Simulation summary

Task: estimate the DFT (PBEsol) result for the titanium tungsten carbide TiWC [No. 156] (+2% biaxial strain in the (10-10) plane) (remark: doubtful).
Answer: density of states within about 0.2 eV of the Fermi energy 0.319 states/eV per atom